Calculated properties

According to HISS, a Ge dangling bond (backed by two Si and one Ge) with Sb in place of the Ge near the interface of SiO2 on relaxed Si0.5Ge0.5(001) (within Si0.5Ge0.5, 0.9 Å from interface no. 1) (remark: one site in one model; not checked against measurements) has a passivation reaction energy (negative if exothermic) exchanging atoms with rhombohedral Sb and Ge (Fermi level at mid-gap of Si0.5Ge0.5) of -1.00 eV.